Simulation summary

Crystal & Space group & Case & Functional & Remark & Reciprocal of the direction-averaged inverse hole effective mass [m_0] \\
\hline
ordered MgGe0.5Si0.5O3 & Cc & +2.4% uniaxial strain along [010] & TPSS & - & 3.964 \\
ordered Hf0.75Zr0.25O2 & P-4m2 & -1.6% biaxial strain in the (100) plane & DFT (PBEsol) & doubtful & 1.098 \\